1. gaseous GeOBr⁻, singlet, anion of: bromooxogermanium: ωB97X-D3(BJ) Hirshfeld charge on Ge 0.06 e, Hirshfeld charge on O -0.57 e, Hirshfeld charge on Br -0.49 e
2. gaseous GeMe2⁻, doublet, anion of: dimethylgermanium: ωB97X-D3(BJ) Hirshfeld charge on Ge -0.38 e, Hirshfeld charge on each CH3 ligand -0.31 e, spin population (Hirshfeld) of the germanium atom 0.83, Hirshfeld spin density on each methyl ligand 0.08
3. gaseous GeCl2(OEt)⁺, singlet, cation of: dichloro(ethoxo)germanium: ωB97X-D3(BJ) Hirshfeld charge on Ge 0.74 e, Hirshfeld q_min(Cl) 0.08 e, highest Hirshfeld charge on any Cl atom 0.09 e, ethoxide ligand charge (Hirshfeld) 0.09 e
4. gaseous GeH2(AsH3)⁻, doublet, rearranged, anion of: (arsine)dihydridogermanium: ωB97X-D3(BJ) Hirshfeld charge on Ge -0.32 e, spin population (Hirshfeld) of the germanium atom 0.29